DFT results

1. wurtzite AlN with Mg on 8.33% of the cation sites and O on 8.33% of the anion sites, stress-free, one quasi-random Al44Mg4N44O4 cell: HSE06 hybrid DFT (remark: this method missed its lab check) calculated band gap (counting any defect levels) 5.1 eV
2. P21/c Hf<sub>0.5</sub>Zr<sub>0.5</sub>O<sub>2</sub> with 6.25% of the cations replaced by Sr, charge-balanced by O vacancies at 3.12% site concentration, clamped to the polar phase's (111) plane at 0% biaxial strain, in its own lowest orientation, one quasi-random Hf15Zr15Sr2O62 cell: HSE06 on r²SCAN+rVV10 geometries (remark: not checked against measurements; the monoclinic phase is strongly distorted) calculated band gap (counting any defect levels) 5.2 eV
3. monoclinic (P21/c) ZrO2 with Be on 3.12% of the cation sites and compensating vacancies on 1.56% of the O sites, clamped to the polar phase's (001) plane at +2% biaxial strain, in its own lowest orientation, one quasi-random Zr31BeO63 cell: HSE06 on r²SCAN+rVV10 geometries (remark: not checked against measurements) calculated band gap (counting any defect levels) 5.2 eV
4. Si-doped orthorhombic Pbcn HfO<sub>2</sub> with 6.25% of cation sites doped, clamped to the polar phase's (111) plane at +2% biaxial strain, in its own lowest orientation, one quasi-random Hf30Si2O64 cell: HSE06 on r²SCAN+rVV10 geometries (remark: not checked against measurements) calculated band gap (counting any defect levels) 6.4 eV